First-principles data

DFT-HSE06 predicts that C6 Ta3 Ti1 V2 (P3m1, No. 156) has a V/N of 10.1 Å³/atom.
r2SCAN+D3(BJ) predicts that P2 S1 Te2 (R$\bar{3}$m, No. 166) has a V/N of 23.1 Å³/atom.